trigonal Ni-Al compound Ni2Al3 (space group P-3m1), randomly distributed substitutional N on Ni sites, defect-to-lattice-site ratio 6.0:100, corresponding to 15% of the nickel positions | DFT (PBEsol) (remark: many defects may have changed form on relaxing) | typical N–N NN distance 2.97 Å | typical interatomic distance from nitrogen to the closest nickel atom 3.33 Å | typical interatomic distance from nitrogen to the closest aluminum atom 1.89 Å | typical Ni–Ni NN distance 2.66 Å | typical interatomic distance from nickel to the closest aluminum atom 2.38 Å | typical Al–Al NN distance 2.70 Å